{"formula": "AlLa3Pd6Zn2", "case": "thin (10-10)-oriented layer, about 10 Å thick (on the ordered crystal's own axes), with Y for the outermost La", "xc": "PBEsol", "remark": "doubtful: the cells may differ in a second way, such as a distortion that only some of them made, so their differences needn't come from the stated change", "DOS within ~0.2 eV of EF [states/eV per atom]": 0.466}